Computed values

Formula  Symmetry  Theory  Result
InGa2Al2Sb5  I-4m2  DFT-r2SCAN  directionally averaged hole effective mass (harmonic mean) 0.117 m_0
Mg-Sc-Ag compound Mg4ScAg  P4/mmm  DFT-PBEsol  resistivity–mean free path product in the basal plane 10.48 10⁻¹⁶ Ω m²; c-axis resistivity scaling figure of merit (ρ0λ) 19.92 10⁻¹⁶ Ω m²; isotropic Poisson ratio (VRH) 0.266; longitudinal sound velocity vl (polycrystalline) 5.064 km s⁻¹; shear sound speed (polycrystalline) 2.858 km s⁻¹; elastic-constant Debye temperature TD 343.6 K
GdHBr2  P6_3/mmc  rVV10  directionally averaged hole effective mass (harmonic mean) 0.809 m_0; G_Hill 17.92 GPa; E_VRH 44.96 GPa; single-crystal elastic constant C11 92.04 GPa; single-crystal elastic constant C12 23.81 GPa; single-crystal elastic constant C13 10.46 GPa
YC6 (yttrium carbide)  R-3m  DFT-r2SCAN  mean density of states in a window of roughly ±0.2 eV centred on EF 0.213 states/eV per atom